compound & symmetry & case & theory & remark & peak traction (in rigid separation, estimated at r2SCAN's peak opening) [GPa] \\
\hline
silicon carbide & F-43m & cleavage fracture on (111) planes, fracture surfaces ending in Si and C layers respectively, originally 1.89 Å apart & PBEsol on rescaled r2SCAN geometries & not checked against measurements & 56.0 \\